Computed values

Formula & Symmetry & Case & Theory & Remark & Result \\
\hline
CoNiGeSi & Pmc21 & (010) surface, 5.8 Å film & r2SCAN meta-GGA & - & mean NN distance 2.239 Å; film thickness (nucleus to nucleus) 4.482 Å; closest atom–atom distance 2.204 Å \\
rutile vanadium dioxide(100) surface & P4₂/mnm, #136 & d_slab = 4.6 Å & DFT (PBE) & - & mean NN distance 1.803 Å; film thickness (nucleus to nucleus) 4.197 Å; closest atom–atom distance 1.798 Å \\
RuCoNiAl(110) surface & F4̄3m, #216 & d_slab = 8.1 Å & DFT (PBEsol) & - & mean NN distance 2.452 Å; film thickness (nucleus to nucleus) 6.761 Å; closest atom–atom distance 2.410 Å \\
ordered Ge₀.₅Si₀.₅O₂(001) surface & P4̄2₁m, #113 & d_slab = 16.7 Å & DFT (PBEsol) & - & mean NN distance 1.804 Å; film thickness (nucleus to nucleus) 15.58 Å; closest atom–atom distance 1.753 Å \\
LiGe(110) surface & I4₁/a, #88 & d_slab = 3.5 Å & DFT (PBE) & - & mean NN distance 2.616 Å; film thickness (nucleus to nucleus) 2.550 Å; closest atom–atom distance 2.496 Å \\
TlAlPAs(112̄0) surface & P3m1, #156 & d_slab = 4.1 Å & DFT (PBEsol) & - & mean NN distance 2.396 Å; film thickness (nucleus to nucleus) 2.606 Å; closest atom–atom distance 2.321 Å \\
Pt2Mo-type VNi2 & Immm & (001) surface, 11.3 Å film & DFT (PBEsol) & - & mean NN distance 2.473 Å; film thickness (nucleus to nucleus) 9.904 Å; closest atom–atom distance 2.470 Å \\
Mn₂CoAu(110) surface & P4/mmm, #123 & d_slab = 6.3 Å & DFT (PBEsol) & not the ground state & mean NN distance 2.506 Å; film thickness (nucleus to nucleus) 4.189 Å; closest atom–atom distance 2.364 Å \\
Ta₃Mo₃N₄(110) surface & P4mm, #99 & d_slab = 8.5 Å & DFT (PBEsol) & - & mean NN distance 2.081 Å; film thickness (nucleus to nucleus) 6.777 Å; closest atom–atom distance 2.006 Å \\
ordered Cd₀.₆Hg₀.₄Te(100) surface & I4̄m2, #119 & d_slab = 6.9 Å & DFT (PBEsol) & - & mean NN distance 2.779 Å; film thickness (nucleus to nucleus) 5.054 Å; closest atom–atom distance 2.767 Å \\
Ge₅SiP₆ & Cm, #8 & freestanding sheet, 2L & PBE+D3(BJ) & - & mean NN distance 2.338 Å; thickness between the outermost atoms 11.02 Å; mean interlayer d-spacing 6.171 Å \\
BVCGe & R3m, #160 & freestanding sheet, 4L & PBE+D3(BJ) & - & mean NN distance 1.955 Å; thickness between the outermost atoms 26.08 Å; mean interlayer d-spacing 7.282 Å \\
PdSeS(100) surface & Pca2₁, #29 & d_slab = 11.7 Å & DFT (PBE) & - & mean NN distance 2.291 Å; film thickness (nucleus to nucleus) 10.44 Å; closest atom–atom distance 2.247 Å \\
carbon & R3̄m, #166 & freestanding sheet, 2L & rVV10 & - & mean NN distance 1.426 Å \\
bismuth telluride & R3̄m, #166 & freestanding sheet, 3L & PBE+D3(BJ) & - & mean NN distance 3.101 Å; thickness between the outermost atoms 27.83 Å; mean interlayer d-spacing 10.14 Å \\
CrBr3 & R-3 & sheet, 1 layer & r²SCAN+rVV10 & - & mean NN distance 2.504 Å; thickness between the outermost atoms 2.873 Å; lattice constant a 6.333 Å \\
C54 titanium digermanide(001) surface & Fddd, #70 & d_slab = 4.4 Å & DFT (PBE) & - & mean NN distance 2.599 Å; film thickness (nucleus to nucleus) 2.387 Å; closest atom–atom distance 2.599 Å \\
Y₃Al₂(100) surface & P4₂/mnm, #136 & d_slab = 12.4 Å & DFT (PBE) & - & mean NN distance 2.989 Å; film thickness (nucleus to nucleus) 11.50 Å; closest atom–atom distance 2.752 Å \\
MoRu & P-6m2 & (11-20) surface, 6.9 Å film & DFT (PBE) & - & mean NN distance 2.605 Å; film thickness (nucleus to nucleus) 5.337 Å; closest atom–atom distance 2.572 Å \\
Cd₆S₃TeSe₂(101̄0) surface & P31m, #157 & d_slab = 13.0 Å & DFT (PBE) & - & mean NN distance 2.573 Å; film thickness (nucleus to nucleus) 11.49 Å; closest atom–atom distance 2.467 Å \\
strontium cerate(112̄0) surface & P3m1, #156 & d_slab = 3.9 Å & DFT (PBE) & doubtful & mean NN distance 2.161 Å; closest atom–atom distance 2.089 Å \\
lithium iodide & - & slab cut parallel to the (110) plane, ca. 10 Å thick, outermost lithium exchanged for copper & DFT (PBEsol) & - & mean NN distance 2.711 Å; thickness between the outermost atoms 8.367 Å; substituent–host NN distance in the slab 2.513 Å \\
CaHfPt₂(010) surface & Amm2, #38 & d_slab = 5.1 Å & DFT-LDA & - & mean NN distance 2.681 Å; film thickness (nucleus to nucleus) 3.628 Å; closest atom–atom distance 2.587 Å \\
ordered GaSe₀.₅S₀.₅ & P3m1, #156 & freestanding sheet, 2L & PBE+D3(BJ) & - & mean NN distance 2.419 Å; thickness between the outermost atoms 12.52 Å; mean interlayer d-spacing 7.696 Å \\